First-principles data

DFT-PBEsol gives LaCu<sub>2</sub>F<sub>6</sub>(110) in C2/m, No. 12 (14.7 Å film) a net magnetic moment μ of 0.11 μB per atom.
optB88-vdW gives L12 TaCo<sub>3</sub>(311) in Pm-3m, No. 221 (4.3 Å film) a net magnetic moment μ of 0.48 μB per atom.